{"formula": "tetragonal V5Si3", "case": "(1 0 1) surface plane, 8.4 Å film", "xc": "DFT-r2SCAN", "mean distance to the nearest neighbour [Å]": 2.426, "distance between the film's outermost nuclei [Å]": 6.849, "shortest distance between two atoms [Å]": 2.354}
{"formula": "Hf4CuZn", "sg": "P4/mmm", "case": "(1 1 0) surface plane, 8.9 Å film", "xc": "DFT-r2SCAN", "mean distance to the nearest neighbour [Å]": 2.761, "distance between the film's outermost nuclei [Å]": 6.988, "shortest distance between two atoms [Å]": 2.676}
{"formula": "Ag5F3Br2", "sg": "C2/m", "case": "(1 0 0) surface plane, 15.4 Å film", "xc": "DFT-PBEsol", "mean distance to the nearest neighbour [Å]": 2.465, "distance between the film's outermost nuclei [Å]": 13.80, "shortest distance between two atoms [Å]": 2.254}
{"formula": "FeCo3Ge", "sg": "Cmcm", "case": "(0 0 1) surface plane, 7.9 Å film", "xc": "DFT-PBEsol", "mean distance to the nearest neighbour [Å]": 2.362, "distance between the film's outermost nuclei [Å]": 6.293, "shortest distance between two atoms [Å]": 2.325}
{"formula": "Er2O2Se", "sg": "P-3m1", "case": "(11-20) surface, 3.7 Å film", "xc": "DFT-PBEsol", "mean distance to the nearest neighbour [Å]": 2.246, "distance between the film's outermost nuclei [Å]": 2.236, "shortest distance between two atoms [Å]": 2.082}
{"formula": "Sc3PdAl3Si2", "sg": "P-62m", "case": "(10-10) surface plane, 22.8 Å film", "xc": "DFT-r2SCAN", "mean distance to the nearest neighbour [Å]": 2.625, "distance between the film's outermost nuclei [Å]": 21.73, "shortest distance between two atoms [Å]": 2.529}
{"formula": "CuGeSiP3", "case": "(010) slab, about 8 Å thick (on the ordered crystal's own axes), with Sb for the outermost P", "xc": "DFT-PBEsol", "mean distance to the nearest neighbour [Å]": 2.268, "height between the outermost atoms [Å]": 7.420, "distance from a replaced site to the nearest atom of the rest of the film [Å]": 2.497}
{"formula": "TiNiCu2", "sg": "P21/m", "case": "(010) surface, 7.5 Å film", "xc": "DFT-r2SCAN", "mean distance to the nearest neighbour [Å]": 2.398, "distance between the film's outermost nuclei [Å]": 5.694, "shortest distance between two atoms [Å]": 2.275}
{"formula": "SrIr2Si2", "case": "(100) slab, about 8 Å thick (on the ordered crystal's own axes), with Co for the outermost Ir", "xc": "DFT-PBEsol", "mean distance to the nearest neighbour [Å]": 2.505, "height between the outermost atoms [Å]": 6.511, "distance from a replaced site to the nearest atom of the rest of the film [Å]": 2.271}
{"formula": "Rh3Sn4", "sg": "C2/m", "case": "(100) surface, 18.8 Å film", "xc": "DFT-r2SCAN", "mean distance to the nearest neighbour [Å]": 2.645, "distance between the film's outermost nuclei [Å]": 17.61, "shortest distance between two atoms [Å]": 2.582}
{"formula": "Sr3Cu2Ga7", "sg": "C2/m", "case": "(1 0 0) surface plane, 13.7 Å film", "xc": "DFT-r2SCAN", "mean distance to the nearest neighbour [Å]": 2.701, "distance between the film's outermost nuclei [Å]": 12.46, "shortest distance between two atoms [Å]": 2.420}
{"formula": "HfPd2Ag", "sg": "P4/mmm", "case": "(1 1 0) surface plane, 12.0 Å film", "xc": "DFT-r2SCAN", "mean distance to the nearest neighbour [Å]": 2.735, "distance between the film's outermost nuclei [Å]": 9.853, "shortest distance between two atoms [Å]": 2.663}
{"formula": "Y5Ag", "sg": "P4/mmm", "case": "(110) surface, 7.5 Å film", "xc": "DFT-r2SCAN", "mean distance to the nearest neighbour [Å]": 3.238, "distance between the film's outermost nuclei [Å]": 4.823, "shortest distance between two atoms [Å]": 3.016}
{"formula": "Zn3Al", "sg": "P4/mmm", "case": "(110) surface, 5.9 Å film", "xc": "DFT-r2SCAN", "mean distance to the nearest neighbour [Å]": 2.706, "distance between the film's outermost nuclei [Å]": 4.175, "shortest distance between two atoms [Å]": 2.659}
{"formula": "BaAuGa2", "sg": "R-3m", "case": "(11-20) surface plane, 6.6 Å film", "xc": "DFT-r2SCAN", "mean distance to the nearest neighbour [Å]": 2.794, "distance between the film's outermost nuclei [Å]": 5.014, "shortest distance between two atoms [Å]": 2.568}
{"formula": "LaAu", "sg": "Pnma", "case": "(001) surface, 8.9 Å film", "xc": "DFT-r2SCAN", "mean distance to the nearest neighbour [Å]": 3.027, "distance between the film's outermost nuclei [Å]": 7.573, "shortest distance between two atoms [Å]": 2.965}